Relaxed structures from a DFT study of the reaction O-H* + In(acac)3 → O-In(acac)2* + Hacac (first ligand exchange) on α-cristobalite SiO2(101) with 4.9 single silanols per nm²

They can include metastable forms, forms that only their symmetry keeps from distorting, and reference structures, such as a clean host or a free molecule. Many lattices were held, and may come from another functional. Learned potentials proposed many of the starting structures, and made any amorphous part.

A slab (16 H, 64 O and 32 Si atoms), relaxed in r2SCAN+rVV10 with the first 40 atoms held:
112
Lattice="12.8567 0 0 -2.0524 12.6918 0 0 0 27.5" pbc="T T F"
H 7.08 2.814 6
H 3.353 5.987 6
H -0.375 9.16 6
H 8.755 12.333 6
H 1.73 0.184 6.474
H 10.859 3.357 6.474
H 7.132 6.53 6.474
H 3.405 9.703 6.474
O 5.86 1.102 7.332
O 2.133 4.275 7.332
O 11.262 7.448 7.332
O 7.535 10.621 7.332
Si 6.589 2.542 7.355
Si 2.862 5.715 7.355
Si -0.866 8.888 7.355
Si 8.264 12.061 7.355
Si 2.254 0.294 7.843
O 9.266 0.518 7.774
Si 11.383 3.467 7.843
O 5.539 3.691 7.774
Si 7.656 6.64 7.843
O 1.812 6.864 7.774
Si 3.929 9.813 7.843
O 10.942 10.037 7.774
O 0 2.816 7.898
O 9.129 5.989 7.898
O 5.402 9.162 7.898
O 1.675 12.335 7.898
Si 5.232 0.017 8.345
O 2.383 1.84 8.29
Si 1.505 3.19 8.345
O 11.512 5.013 8.29
Si 10.634 6.363 8.345
O 7.785 8.186 8.29
Si 6.907 9.536 8.345
O 4.058 11.358 8.29
O 7.806 2.577 8.414
O 4.078 5.75 8.414
O 0.351 8.923 8.414
O 9.48 12.096 8.414
Si 10.777 11.239 8.846
Si 9.108 1.72 8.85
O 10.409 2.676 8.866
Si 5.377 4.893 8.857
O 6.681 5.847 8.866
Si 1.648 8.066 8.853
O 2.954 9.018 8.868
O -0.772 12.189 8.868
O 5.276 0.623 9.842
O 1.55 3.839 9.819
O 10.642 7.003 9.827
O 6.939 10.16 9.831
O 8.935 1.132 10.346
O 10.543 10.664 10.334
O 5.177 4.33 10.36
O 1.419 7.511 10.354
O 0.134 2.127 11.202
Si 4.64 0.363 11.298
Si 0.892 3.558 11.259
O 9.209 5.345 11.266
Si 9.999 6.758 11.286
O 5.487 8.501 11.273
Si 6.295 9.907 11.283
O 1.795 11.641 11.284
O 3.619 1.568 11.632
O -0.148 4.738 11.611
O 5.273 11.118 11.613
O 8.992 7.965 11.653
Si 11.082 10.849 11.846
Si 9.447 1.359 11.867
Si 5.671 4.511 11.896
Si 1.93 7.656 11.883
O 3.408 7.035 12.026
O -0.313 10.175 11.982
O 10.918 0.739 12.105
O 7.144 3.887 12.092
O 9.548 2.923 12.235
O -1.605 12.409 12.238
Si 12.47 1.097 12.347
O 5.775 6.069 12.318
O 5.797 0.362 12.433
O 2.054 3.568 12.385
Si 8.682 4.283 12.378
O 11.186 6.753 12.385
Si 4.933 7.443 12.376
O 2.045 9.207 12.351
O 7.452 9.924 12.409
Si 1.201 10.586 12.355
O 8.408 0.576 12.832
Si 3.37 2.706 12.758
O 4.638 3.704 12.848
Si -0.375 5.865 12.755
O 0.911 6.846 12.843
Si 8.794 9.099 12.802
O 10.055 10.109 12.842
Si 5.107 12.244 12.764
O -0.162 1.789 13.808
O 1.321 11.342 13.799
O 8.821 4.909 13.867
O 5.132 8.056 13.868
H 4.935 8.989 14.016
H 0.748 1.765 14.14
O 3.009 1.987 14.177
O -0.716 5.149 14.175
H 9.713 5.078 14.196
O 4.964 11.477 14.196
H 3.393 1.113 14.322
H -0.422 4.237 14.291
O 8.668 8.473 14.285
H 7.943 7.861 14.445
H 1.246 10.802 14.59
H 5.591 11.723 14.881

A slab (10 C, 29 H, 1 In, 68 O and 32 Si atoms), relaxed in r2SCAN+rVV10 with the first 40 atoms held:
140
Lattice="12.8567 0 0 -2.0524 12.6918 0 0 0 27.5" pbc="T T F"
H 7.08 2.814 6
H 3.353 5.987 6
H -0.375 9.16 6
H 8.755 12.333 6
H 1.73 0.184 6.474
H 10.859 3.357 6.474
H 7.132 6.53 6.474
H 3.405 9.703 6.474
O 5.86 1.102 7.332
O 2.133 4.275 7.332
O 11.262 7.448 7.332
O 7.535 10.621 7.332
Si 6.589 2.542 7.355
Si 2.862 5.715 7.355
Si -0.866 8.888 7.355
Si 8.264 12.061 7.355
Si 2.254 0.295 7.843
O 9.267 0.518 7.773
Si 11.383 3.467 7.843
O 5.539 3.691 7.773
Si 7.656 6.64 7.843
O 1.812 6.864 7.773
Si 3.929 9.813 7.843
O 10.941 10.037 7.773
O 0 2.816 7.898
O 9.129 5.989 7.898
O 5.402 9.162 7.898
O 1.675 12.335 7.898
Si 5.232 0.017 8.345
O 2.383 1.84 8.29
Si 1.505 3.19 8.345
O 11.512 5.013 8.29
Si 10.634 6.363 8.345
O 7.785 8.186 8.29
Si 6.907 9.536 8.345
O 4.058 11.358 8.29
O 7.806 2.577 8.414
O 4.078 5.75 8.414
O 0.351 8.923 8.414
O 9.481 12.096 8.414
Si 5.378 4.892 8.845
Si 1.654 8.07 8.847
Si 9.103 1.717 8.859
O 10.408 2.673 8.864
O 6.681 5.846 8.867
O 2.955 9.025 8.867
Si 10.776 11.239 8.851
O -0.772 12.189 8.868
O 5.291 0.674 9.812
O 1.511 3.799 9.847
O 10.662 6.986 9.833
O 6.929 10.166 9.823
O 5.158 4.305 10.331
O 10.559 10.663 10.348
O 8.898 1.157 10.359
O 1.476 7.518 10.356
Si 4.623 0.429 11.249
O 1.748 11.713 11.179
O 0.042 2.158 11.289
Si 0.859 3.558 11.306
O 9.188 5.349 11.283
Si 10.004 6.752 11.284
O 5.499 8.541 11.316
Si 6.276 9.966 11.283
O 3.595 1.634 11.561
O 9.002 7.973 11.612
O 5.27 11.186 11.57
O -0.115 4.797 11.665
Si 5.666 4.515 11.85
Si 9.362 1.335 11.904
Si 1.972 7.729 11.881
Si 11.059 10.858 11.873
O -0.307 10.25 12.046
O 10.832 0.692 12.11
O 7.126 3.861 12.058
O 3.434 7.103 12.135
O 5.817 6.079 12.219
O 9.504 2.902 12.301
O 2.091 9.302 12.278
Si 1.228 10.655 12.278
O -1.675 12.419 12.277
O 5.742 0.414 12.402
Si 12.363 1.094 12.396
O 2.01 3.508 12.445
Si 8.659 4.272 12.378
O 11.168 6.745 12.406
Si 4.994 7.457 12.409
O 7.474 9.99 12.37
Si 3.38 2.708 12.76
O 4.612 3.761 12.821
Si -0.333 5.947 12.792
O 0.914 6.975 12.837
Si 8.759 9.096 12.76
Si 5.011 12.222 12.808
O 8.311 0.581 12.864
O 10.067 10.05 12.862
O 1.468 11.359 13.765
O 12.494 1.718 13.889
O 8.875 4.872 13.878
O 5.308 7.969 13.913
H 0.986 12.187 13.922
H 8.694 5.808 14.029
O 3.154 1.932 14.164
H 0.513 1.987 14.189
O 8.47 8.348 14.179
O 4.766 11.435 14.158
O -0.446 5.334 14.289
H 6.425 2.769 14.417
H 7.529 8.338 14.412
H 4.624 8.459 14.42
H 11.645 4.777 14.464
H 3.067 6.617 14.636
H 3.922 1.584 14.686
O 3.24 9.106 15.356
In 3.198 11.26 15.447
C 6.218 2.818 15.492
O 5.098 0.743 15.593
H 5.262 3.337 15.604
H 1.65 6.252 15.647
C 2.555 6.853 15.57
C 2.268 8.319 15.672
C 6.119 1.42 16.011
H 7.011 3.389 15.972
C 1.014 8.73 16.127
H 0.276 7.947 16.25
H -1.299 10.864 16.205
H 3.239 6.588 16.385
C 0.623 10.025 16.498
O 1.364 11.065 16.497
C 7.106 0.947 16.874
C -0.785 10.255 16.958
H 7.88 1.655 17.142
H -1.341 9.329 17.094
O 4.379 11.377 17.217
C 5.152 12.36 17.45
H -0.777 10.833 17.884
H 6.989 11.429 17.933
C 6.261 12.085 18.42
H 8.82 0.298 18.753
H 5.862 11.539 19.278

A slab (10 C, 29 H, 1 In, 68 O and 32 Si atoms), relaxed in r2SCAN+rVV10 with the first 40 atoms held:
140
Lattice="12.8567 0 0 -2.0524 12.6918 0 0 0 27.5" pbc="T T F"
H 7.08 2.814 6
H 3.353 5.987 6
H -0.375 9.16 6
H 8.755 12.333 6
H 1.73 0.184 6.474
H 10.859 3.357 6.474
H 7.132 6.53 6.474
H 3.405 9.703 6.474
O 5.86 1.102 7.332
O 2.133 4.275 7.332
O 11.262 7.448 7.332
O 7.535 10.621 7.332
Si 6.589 2.542 7.355
Si 2.862 5.715 7.355
Si -0.866 8.888 7.355
Si 8.264 12.061 7.355
Si 2.254 0.295 7.843
O 9.267 0.518 7.773
Si 11.383 3.467 7.843
O 5.539 3.691 7.773
Si 7.656 6.64 7.843
O 1.812 6.864 7.773
Si 3.929 9.813 7.843
O 10.941 10.037 7.773
O 0 2.816 7.898
O 9.129 5.989 7.898
O 5.402 9.162 7.898
O 1.675 12.335 7.898
Si 5.232 0.017 8.345
O 2.383 1.84 8.29
Si 1.505 3.19 8.345
O 11.512 5.013 8.29
Si 10.634 6.363 8.345
O 7.785 8.186 8.29
Si 6.907 9.536 8.345
O 4.058 11.358 8.29
O 7.806 2.577 8.414
O 4.078 5.75 8.414
O 0.351 8.923 8.414
O 9.481 12.096 8.414
Si 5.378 4.892 8.845
Si 1.655 8.07 8.847
Si 9.103 1.718 8.859
O 10.408 2.673 8.864
O 6.681 5.847 8.867
O 2.955 9.025 8.867
Si 10.776 11.239 8.851
O -0.772 12.189 8.867
O 5.289 0.673 9.812
O 1.511 3.799 9.847
O 10.66 6.986 9.833
O 6.931 10.165 9.823
O 5.159 4.304 10.33
O 10.559 10.665 10.349
O 8.898 1.159 10.36
O 1.476 7.519 10.357
Si 4.619 0.434 11.249
O 1.741 11.72 11.185
O 0.036 2.163 11.289
Si 0.855 3.561 11.305
O 9.18 5.356 11.285
Si 10 6.756 11.284
O 5.49 8.551 11.318
Si 6.273 9.972 11.281
O 3.595 1.643 11.557
O 9.001 7.981 11.609
O 5.272 11.199 11.556
O -0.117 4.802 11.662
Si 5.663 4.52 11.849
Si 9.359 1.34 11.905
Si 1.968 7.733 11.882
Si 11.055 10.862 11.875
O 10.828 0.697 12.115
O 7.121 3.865 12.065
O 3.43 7.108 12.139
O -0.311 10.253 12.052
O 5.814 6.085 12.212
O 9.501 2.908 12.299
O 2.087 9.307 12.278
Si 1.224 10.659 12.283
O -1.678 12.424 12.276
O 5.738 0.42 12.402
Si 12.36 1.098 12.397
O 2.004 3.51 12.447
Si 8.655 4.277 12.381
O 11.163 6.748 12.406
Si 4.99 7.462 12.409
O 7.468 9.995 12.371
Si 3.376 2.713 12.758
O 4.605 3.771 12.82
Si -0.337 5.951 12.79
O 0.909 6.981 12.837
Si 8.755 9.101 12.76
Si 5.008 12.226 12.8
O 8.306 0.587 12.865
O 10.061 10.057 12.864
O 1.465 11.36 13.771
O 12.494 1.723 13.89
O 8.875 4.874 13.881
O 5.309 7.968 13.914
H 0.989 12.193 13.925
H 8.7 5.811 14.033
O 4.764 11.426 14.142
O 3.154 1.933 14.161
H 0.515 1.992 14.186
O 8.464 8.35 14.177
O -0.448 5.335 14.286
H 6.396 2.796 14.396
H 7.522 8.333 14.404
H 4.626 8.459 14.422
H 11.649 4.768 14.459
H 3.071 6.62 14.639
H 3.921 1.585 14.682
O 3.238 9.105 15.35
In 3.204 11.261 15.441
C 6.205 2.829 15.475
O 5.101 0.744 15.583
H 5.246 3.336 15.61
H 1.637 6.258 15.628
C 2.546 6.854 15.566
C 2.265 8.32 15.67
H 7.001 3.402 15.949
C 6.131 1.424 15.978
C 1.015 8.736 16.135
H 0.276 7.956 16.264
H -1.254 10.968 16.335
H 3.216 6.582 16.39
C 0.637 10.031 16.517
O 1.384 11.067 16.51
C 7.147 0.949 16.803
H 7.931 1.656 17.042
C -0.757 10.267 17.014
H -1.344 9.352 17.073
O 4.429 11.38 17.182
C 5.216 12.362 17.375
H 7.149 11.572 17.699
H -0.714 10.75 17.993
C 6.379 12.09 18.282
H 8.864 0.31 18.69
H 6.072 11.42 19.086

A slab (10 C, 29 H, 1 In, 68 O and 32 Si atoms), relaxed in r2SCAN+rVV10 with the first 40 atoms held:
140
Lattice="12.8567 0 0 -2.0524 12.6918 0 0 0 27.5" pbc="T T F"
H 7.08 2.814 6
H 3.353 5.987 6
H -0.375 9.16 6
H 8.755 12.333 6
H 1.73 0.184 6.474
H 10.859 3.357 6.474
H 7.132 6.53 6.474
H 3.405 9.703 6.474
O 5.86 1.102 7.332
O 2.133 4.275 7.332
O 11.262 7.448 7.332
O 7.535 10.621 7.332
Si 6.589 2.542 7.355
Si 2.862 5.715 7.355
Si -0.866 8.888 7.355
Si 8.264 12.061 7.355
Si 2.254 0.295 7.843
O 9.267 0.518 7.773
Si 11.383 3.467 7.843
O 5.539 3.691 7.773
Si 7.656 6.64 7.843
O 1.812 6.864 7.773
Si 3.929 9.813 7.843
O 10.941 10.037 7.773
O 0 2.816 7.898
O 9.129 5.989 7.898
O 5.402 9.162 7.898
O 1.675 12.335 7.898
Si 5.232 0.017 8.345
O 2.383 1.84 8.29
Si 1.505 3.19 8.345
O 11.512 5.013 8.29
Si 10.634 6.363 8.345
O 7.785 8.186 8.29
Si 6.907 9.536 8.345
O 4.058 11.358 8.29
O 7.806 2.577 8.414
O 4.078 5.75 8.414
O 0.351 8.923 8.414
O 9.481 12.096 8.414
Si 5.378 4.892 8.846
Si 1.654 8.07 8.847
Si 9.102 1.717 8.859
O 10.408 2.673 8.865
O 6.681 5.847 8.867
O 2.955 9.024 8.867
Si 10.776 11.239 8.851
O -0.772 12.188 8.868
O 5.294 0.676 9.81
O 1.509 3.797 9.848
O 10.662 6.985 9.832
O 6.924 10.165 9.824
O 5.163 4.306 10.334
O 10.558 10.663 10.347
O 8.897 1.154 10.358
O 1.474 7.519 10.356
Si 4.624 0.428 11.246
O 1.752 11.711 11.17
O 0.04 2.158 11.295
Si 0.858 3.557 11.307
O 9.188 5.349 11.282
Si 10.003 6.752 11.282
O 5.5 8.539 11.321
Si 6.276 9.964 11.287
O 3.593 1.631 11.558
O 9.002 7.975 11.607
O 5.268 11.182 11.579
O -0.116 4.796 11.668
Si 9.362 1.333 11.903
Si 5.667 4.514 11.854
Si 1.97 7.73 11.88
Si 11.06 10.857 11.872
O -0.305 10.248 12.039
O 10.831 0.689 12.108
O 7.128 3.863 12.069
O 3.431 7.102 12.133
O 5.813 6.077 12.227
O 9.506 2.9 12.295
O 2.092 9.303 12.278
Si 1.229 10.656 12.271
O -1.673 12.417 12.277
O 5.74 0.414 12.401
Si 12.362 1.09 12.399
O 2.012 3.508 12.444
Si 8.664 4.271 12.38
O 11.166 6.747 12.404
Si 4.99 7.456 12.413
O 7.476 9.991 12.37
Si 3.379 2.704 12.757
O 4.614 3.754 12.823
Si -0.336 5.949 12.791
O 0.912 6.978 12.837
Si 8.761 9.095 12.758
Si 5.008 12.223 12.813
O 8.31 0.58 12.864
O 10.07 10.048 12.862
O 1.466 11.369 13.754
O 12.491 1.71 13.894
O 8.891 4.868 13.879
O 5.297 7.97 13.918
H 0.992 12.204 13.902
H 8.713 5.804 14.033
O 3.148 1.925 14.16
H 0.512 1.968 14.198
O 8.473 8.344 14.176
O 4.757 11.445 14.167
O -0.452 5.34 14.289
H 7.534 8.334 14.412
H 4.61 8.457 14.423
H 6.407 2.787 14.47
H 11.639 4.78 14.461
H 3.046 6.614 14.632
H 3.912 1.579 14.688
O 3.217 9.105 15.353
In 3.178 11.257 15.443
C 6.185 2.821 15.542
O 5.074 0.74 15.604
H 5.226 3.336 15.648
H 1.634 6.248 15.649
C 2.535 6.853 15.565
C 2.24 8.317 15.655
C 6.084 1.418 16.045
H 6.969 3.39 16.04
C 0.976 8.728 16.084
H -1.346 10.814 16.075
H 0.235 7.946 16.193
H 3.222 6.6 16.381
C 0.582 10.024 16.45
O 1.329 11.059 16.472
C 7.059 0.941 16.92
C -0.837 10.261 16.873
H -1.383 9.336 17.052
H 7.822 1.651 17.21
O 4.339 11.363 17.227
C 5.1 12.35 17.486
H -0.853 10.893 17.763
H 6.89 11.363 18.046
C 6.184 12.074 18.486
H 8.773 0.281 18.787
H 5.747 11.589 19.362

A slab (10 C, 29 H, 1 In, 68 O and 32 Si atoms), relaxed in r2SCAN+rVV10 with the first 40 atoms held:
140
Lattice="12.8567 0 0 -2.0524 12.6918 0 0 0 27.5" pbc="T T F"
H 7.08 2.814 6
H 3.353 5.987 6
H -0.375 9.16 6
H 8.755 12.333 6
H 1.73 0.184 6.474
H 10.859 3.357 6.474
H 7.132 6.53 6.474
H 3.405 9.703 6.474
O 5.86 1.102 7.332
O 2.133 4.275 7.332
O 11.262 7.448 7.332
O 7.535 10.621 7.332
Si 6.589 2.542 7.355
Si 2.862 5.715 7.355
Si -0.866 8.888 7.355
Si 8.264 12.061 7.355
Si 2.254 0.294 7.843
O 9.266 0.518 7.774
Si 11.383 3.467 7.843
O 5.539 3.691 7.774
Si 7.656 6.64 7.843
O 1.812 6.864 7.774
Si 3.929 9.813 7.843
O 10.942 10.037 7.774
O 0 2.816 7.898
O 9.129 5.989 7.898
O 5.402 9.162 7.898
O 1.675 12.335 7.898
Si 5.232 0.017 8.345
O 2.383 1.84 8.29
Si 1.505 3.19 8.345
O 11.512 5.013 8.29
Si 10.634 6.363 8.345
O 7.785 8.186 8.29
Si 6.907 9.536 8.345
O 4.058 11.358 8.29
O 7.806 2.577 8.414
O 4.078 5.75 8.414
O 0.351 8.923 8.414
O 9.48 12.096 8.414
Si 9.103 1.718 8.848
Si 10.778 11.24 8.846
O 10.408 2.672 8.868
Si 5.379 4.894 8.853
O 6.683 5.846 8.869
Si 1.649 8.068 8.86
O 2.96 9.012 8.866
O -0.774 12.194 8.868
O 5.267 0.665 9.825
O 1.563 3.819 9.829
O 10.649 6.978 9.841
O 6.957 10.152 9.832
O 8.881 1.124 10.332
O 10.552 10.661 10.333
O 5.187 4.332 10.36
O 1.429 7.526 10.368
O 0.1 2.12 11.193
O 1.898 11.549 11.169
Si 4.658 0.302 11.275
Si 0.904 3.521 11.266
O 9.276 5.277 11.297
Si 10.037 6.708 11.308
O 5.563 8.439 11.266
Si 6.335 9.865 11.287
O -0.1 4.723 11.635
O 5.294 11.044 11.638
O 3.574 1.447 11.679
O 9.008 7.89 11.697
Si 9.426 1.281 11.845
Si -1.727 10.832 11.834
Si 5.696 4.49 11.888
Si 1.951 7.689 11.897
O -0.256 10.201 11.943
O 10.902 0.647 11.982
O 3.429 7.047 12.021
O 7.166 3.861 12.09
Si 12.428 1.069 12.31
O 9.546 2.837 12.265
O -1.622 12.392 12.262
O 5.841 0.375 12.379
O 2.071 3.476 12.392
Si 8.713 4.217 12.389
O 5.772 6.029 12.367
O 11.223 6.716 12.409
Si 4.956 7.426 12.382
O 2.068 9.22 12.389
O 7.506 9.897 12.399
Si 1.255 10.633 12.369
Si 3.406 2.643 12.734
O 8.425 0.479 12.829
O 4.671 3.64 12.825
Si -0.319 5.851 12.777
Si 8.838 9.068 12.802
O 10.123 10.043 12.824
Si 5.088 12.177 12.771
O 0.949 6.849 12.861
O 1.373 11.444 13.716
O -0.258 1.795 13.756
O 8.833 4.82 13.893
O 5.163 8.061 13.866
H 4.903 8.98 14.019
O 3.232 1.971 14.244
H -0.404 4.173 14.238
O -0.616 5.116 14.202
H 9.718 5.055 14.199
O 4.87 11.427 14.189
O 8.693 8.486 14.311
H 9.251 12.082 14.365
H 0.124 1.215 14.453
H 7.874 8.012 14.493
H 7.006 1.998 14.591
H 4.218 11.856 14.782
H 3.679 2.49 14.937
C 9.478 11.786 15.393
In 0.989 12.526 15.373
O -1.165 12.607 15.357
H 8.904 10.891 15.628
C 10.95 11.568 15.573
O 5.163 0.263 15.686
C 7.014 1.736 15.657
H 7.664 0.865 15.76
H 0.685 8.085 15.898
H 10.658 9.525 15.977
C -1.453 10.31 15.969
H 9.164 12.611 16.04
C 5.616 1.4 16.069
H 7.421 2.583 16.207
C -0.159 9.955 16.392
O 0.827 10.753 16.532
C 0.118 8.522 16.729
C 4.882 2.339 16.813
H -0.791 7.938 16.867
O 2.823 1.174 17.042
H 5.403 3.244 17.101
C 3.587 2.147 17.332
H 0.751 8.465 17.616
H 2.129 3.604 17.844
C 3.019 3.151 18.29
H 3.729 3.932 18.557
H 2.689 2.628 19.191

A slab (10 C, 29 H, 1 In, 68 O and 32 Si atoms), relaxed in r2SCAN+rVV10 with the first 40 atoms held:
140
Lattice="12.8567 0 0 -2.0524 12.6918 0 0 0 27.5" pbc="T T F"
H 7.08 2.814 6
H 3.353 5.987 6
H -0.375 9.16 6
H 8.755 12.333 6
H 1.73 0.184 6.474
H 10.859 3.357 6.474
H 7.132 6.53 6.474
H 3.405 9.703 6.474
O 5.86 1.102 7.332
O 2.133 4.275 7.332
O 11.262 7.448 7.332
O 7.535 10.621 7.332
Si 6.589 2.542 7.355
Si 2.862 5.715 7.355
Si -0.866 8.888 7.355
Si 8.264 12.061 7.355
Si 2.254 0.295 7.843
O 9.267 0.518 7.773
Si 11.383 3.467 7.843
O 5.539 3.691 7.773
Si 7.656 6.64 7.843
O 1.812 6.864 7.773
Si 3.929 9.813 7.843
O 10.941 10.037 7.773
O 0 2.816 7.898
O 9.129 5.989 7.898
O 5.402 9.162 7.898
O 1.675 12.335 7.898
Si 5.232 0.017 8.345
O 2.383 1.84 8.29
Si 1.505 3.19 8.345
O 11.512 5.013 8.29
Si 10.634 6.363 8.345
O 7.785 8.186 8.29
Si 6.907 9.536 8.345
O 4.058 11.358 8.29
O 7.806 2.577 8.414
O 4.078 5.75 8.414
O 0.351 8.923 8.414
O 9.481 12.096 8.414
Si 1.648 8.062 8.848
Si 9.106 1.718 8.857
O 10.407 2.676 8.867
Si 5.377 4.893 8.856
O 6.681 5.848 8.867
O 2.953 9.017 8.867
Si 10.787 11.24 8.855
O -0.774 12.202 8.864
O 5.206 0.682 9.817
O 1.531 3.874 9.797
O 10.624 6.995 9.834
O 6.951 10.162 9.825
O 1.422 7.45 10.325
O 8.93 1.137 10.36
O 5.182 4.341 10.365
O 10.653 10.68 10.368
O 0.056 2.214 11.186
Si 0.83 3.64 11.219
Si 4.565 0.466 11.282
O 9.145 5.401 11.315
Si 9.958 6.803 11.291
O 5.411 8.587 11.282
Si 6.252 9.974 11.259
O 1.745 11.732 11.293
O -0.208 4.837 11.527
O 5.271 11.231 11.507
O 8.974 8.043 11.618
O 3.552 1.671 11.656
Si 9.395 1.374 11.896
Si 5.636 4.568 11.905
Si 1.911 7.678 11.85
Si -1.747 10.931 11.907
O 3.382 7.049 12.069
O 10.879 0.8 12.175
O 9.477 2.947 12.239
O 7.093 3.932 12.176
O 2.05 9.247 12.173
O 1.985 3.692 12.34
O 5.767 6.137 12.281
O -0.293 10.325 12.255
O -1.646 12.508 12.257
O 5.783 0.522 12.351
Si 12.432 1.195 12.356
Si 8.639 4.317 12.416
O 11.131 6.808 12.41
Si 4.903 7.497 12.376
O 7.397 9.984 12.401
Si 1.292 10.654 12.432
Si -0.409 5.92 12.718
Si 5.02 12.301 12.7
Si 3.283 2.827 12.769
O 0.864 6.914 12.826
Si 8.757 9.176 12.763
O 10.01 10.192 12.837
O 8.366 0.571 12.866
O 4.575 3.803 12.861
O -0.163 1.925 13.794
O 1.764 11.227 13.849
O 8.833 4.91 13.916
O 5.144 8.1 13.87
H 4.981 9.043 14.007
H 0.753 1.885 14.125
O -0.718 5.132 14.113
H 3.712 11.346 14.125
O 4.682 11.475 14.069
O 2.824 2.22 14.193
H -0.436 4.207 14.158
H 9.745 5.074 14.193
O 8.609 8.517 14.241
H 7.825 7.97 14.372
H 6.024 2.204 14.736
H 3.389 1.674 14.787
H 9.348 12.474 14.997
H 10.671 7.633 15.364
C 5.854 2.242 15.82
H -0.496 7.195 15.783
In 1.127 11.409 15.766
O 4.108 0.663 15.898
H 5.117 3.029 15.992
C 11.504 7.812 16.048
C -0.974 9.259 16.044
H 9.851 9.833 16.017
C 10.862 10.22 16.05
C -1.868 11.606 16.031
O -0.763 12.28 15.995
C 9.738 12.43 16.021
O 0.282 9.506 16.06
H 11.998 0.758 16.34
C 5.318 0.92 16.264
H 6.795 2.494 16.305
H 8.965 11.974 16.643
C 6.125 0.049 16.994
H 11.166 7.529 17.052
O 2.661 10.817 17.086
H 7.119 0.397 17.238
H 5.109 9.789 17.335
C 3.763 11.419 17.336
C 4.789 10.576 18.026
H 5.659 11.15 18.34
H 4.335 10.078 18.885
